DFT results

PtCuAl6 in P-6m2; DFT (PBEsol); volume: 15.6 Å³/atom
YbAsO4 in I41/amd, +3% uniaxial strain along [001]; MS0; mean electron effective mass: 0.42 m_e
Be4FeSn in F-43m; DFT (PBEsol); shear modulus (Hill average): 99.77 GPa; Young's modulus (Hill average): 246.3 GPa; elastic constant C11: 311.3 GPa; elastic constant C12: 76.08 GPa; elastic constant C44: 89.38 GPa
Fe2CrCSn in P4/mmm, +2% biaxial strain parallel to (001); hybrid DFT (HSE06); density of states within about 0.2 eV of the Fermi level: 0.251 states/eV per atom; spin polarisation near the Fermi level: 8.09 %; largest spin moment on one atom: 2.416 μB
YScAu2Si2 in P3m1; DFT (PBEsol); density of states within about 0.2 eV of the Fermi level: 0.394 states/eV per atom
YRu2BP in Cmcm; MACE-MPA-0 (machine-learned potential); shear modulus (Hill average): 65.18 GPa; Young's modulus (Hill average): 174.3 GPa; Poisson's ratio (Hill average): 0.337; longitudinal speed of sound in a polycrystal: 6.022 km/s; transverse speed of sound in a polycrystal: 2.986 km/s; elastic Debye temperature: 403.5 K
Se2S in P21, -3.6% biaxial strain in the (001) plane; GLLB-SC; hole mass (harmonic mean over directions): 1.252 m_e
PtAg3 in P63/mmc, starting from the P63/mmc structure; DFT (PBEsol); transverse speed of sound in a polycrystal: 1.613 km/s; elastic Debye temperature: 208.1 K